Calculated properties

fcc Pd, (001) surface plane, 11.7 Å film
functional: DFT-PBEsol
surface energy: 1.9 J/m²
observed: Pd (fcc, Fm-3m): mean surface energy 2.1 J/m²

ordered AlAs$_{0.5}$Sb$_{0.5}$ [R3m], (11$\bar{2}$0) surface plane, 6.3 Å film
functional: DFT-PBE
surface energy: 0.6 J/m²

Ag1 Ti2 [I4/mmm], (110) surface plane, 8.1 Å film
functional: DFT (LDA)
surface energy: 2.2 J/m²

Nb1 Si6 Ta2 [C222], (001) surface plane, 13.2 Å film
functional: PET-OMat-S (machine-learned potential)
surface energy: 2.0 J/m²

hR3-CaSi$_{2}$, (10$\bar{1}$1) surface plane, 19.4 Å film
functional: revPBE
surface energy: 0.9 J/m²

rutile SnO2 [P42/mnm], (001) surface, 8.1 Å film
functional: PBE+D3(BJ)
remark: doubtful: it includes the strain energy of another functional's geometry
surface energy: 2.2 J/m²

ordered Mg$_{0.75}$Zn$_{0.25}$S [P4/mmm], (110) surface plane, 12.7 Å film
functional: MACE-MPA-0 (machine-learned potential)
surface energy: 0.4 J/m²

F3 Rh1 [R$\bar{3}$c], (11$\bar{2}$0) surface plane, 12.2 Å film
functional: BLYP
remark: doubtful: it includes the strain energy of another functional's geometry
surface energy: 1.1 J/m²

CuZnSn [Fmmm], (110) surface, 4.5 Å film
functional: DFT-PBE
surface energy: 0.6 J/m²

TiPtSi2 [Pmn21], (010) surface, 10.9 Å film
functional: PBE+rVV10L
remark: doubtful: it includes the strain energy of another functional's geometry
surface energy: 1.9 J/m²

hexagonal LiZnSb [P6$_{3}$mc], (10$\bar{1}$0) surface plane, 3.9 Å film
functional: DFT-PBE
surface energy: 0.6 J/m²

α-quartz GeO2 [P3221], (0001) surface, 5.7 Å film
functional: DFT-PBEsol
surface energy: 1.7 J/m²

C2 Ga13 [R$\bar{3}$m], (11$\bar{2}$0) surface plane, 7.6 Å film
functional: DFT (r2SCAN)
remark: doubtful: it includes the strain energy of another functional's geometry
surface energy: 1.1 J/m²

Hg5 S2 Se2 Te1 [Imm2], (100) surface plane, 4.3 Å film
functional: DFT-PBEsol
surface energy: 0.2 J/m²

Ir1 S1 Sb1 [Pmn2$_{1}$], (100) surface plane, 7.7 Å film
functional: PET-OMAD-S (machine-learned potential)
surface energy: 1.4 J/m²

As1 Nb1 P1 Ta1 [Imm2], (100) surface plane, 5.0 Å film
functional: optB88-vdW
remark: doubtful: it includes the strain energy of another functional's geometry
surface energy: 2.5 J/m²